Q: What does r²SCAN+rVV10 give for Si2Se3 (Cmcm, orthorhombic)?
A: The atomic volume is 27.0 A^3/atom.

Task: estimate the r²SCAN+U result for MnMgO2 (I-42d, tetragonal).
Answer: density 3.69 g/cm^3 and E_compound − E_competing phases 72 meV/atom

Task: estimate the PBEsol+DMFT at 600 K with a fixed double counting, paramagnetic result for AgCu5Co4La2 (Pmmm, orthorhombic) (double counting: fixed, bands: pbesol, kelvin: 600).
Answer: DMFT bandgap Eg in the PM phase 0.0 eV, DMFT mass enhancement 2.08, DMFT electronic specific heat coefficient per formula unit 82.6 mJ/(mol K²), largest persistent on-site moment along one axis in the paramagnetic DMFT solution 0.76 μB and largest unscreened (instantaneous) local moment along one axis within DMFT 1.57 μB

Q: What does r²SCAN+U give for CaYNiF7 (Pca21)?
A: The density is 4.28 g/cm^3 and the E_compound − E_competing phases is 61 meV/atom.